| compound | symmetry | case | theory | length of lattice vector a [Å] | unit cell dimension b [Å] | length of lattice vector c [Å] | ρ [g/cm^3] | avg. NN distance rNN [Å] | smallest first-neighbour distance of silicon [Å] | experiment |
|---|---|---|---|---|---|---|---|---|---|---|
| orthorhombic platinum monosilicide | #62 | (001) in-plane biaxial strain of -3.6% | PBE | 5.455 | 3.495 | 6.222 | 12.50 | 2.423 | 2.423 | PtSi (oP8, Pnma): a = 5.93 Å (on the paper's own axes); unstrained PtSi (orthorhombic, Pnma): density = 12.4 g/cm³ (298 K) |